Computed values

[PBEsol] La2O2Te (I4/mmm), +1.5% uniaxial strain along [110]: theoretical electronic band gap = 2.00 eV
[HSE06] Ru2Cu (I4/mmm): theoretical electronic band gap = 0.00 eV
[LDA+U] chalcopyrite-type CuPN₂, uniaxial strain ∥ [001]: -3.6%: theoretical electronic band gap = 2.24 eV
[HSE06] PdFe (Fddd, No. 70): theoretical electronic band gap = 0.00 eV
[WC] CaMg2Au3 (P4/mmm): theoretical electronic band gap = 0.00 eV
[CAM-B3LYP] KNa2TlBrCl3 (Pm), +3% biaxial strain in the (001) plane: theoretical electronic band gap = 7.32 eV
[HSE06] NbZnLaSrO₆ (P1, No. 1) (remark: doubtful): theoretical electronic band gap = 5.03 eV
[HSE06] NaCl-type SrO, uniaxial strain ∥ [110]: +0.5%: theoretical electronic band gap = 4.76 eV [expt.: unstrained SrO (Fm-3m): band gap = 5.8 eV]
[HSE06] W3Mo5 (P-4m2), on the lattice of Ta3Mo5: theoretical electronic band gap = 0.00 eV
[B3LYP] Rb₂SiH₆ (Fm3̄m, No. 225), with the lattice vectors of Cs₂SiH₆: theoretical electronic band gap = 3.49 eV
[HSEsol] PtRh₅ (P4/mmm, No. 123), with the lattice vectors of Pd₅Pt (remark: doubtful: it relaxed to a cell whose proportions differ from the given one's by over 8%): theoretical electronic band gap = 0.00 eV
[HSE06] CsBH₄ (F4̄3m, No. 216): theoretical electronic band gap = 6.94 eV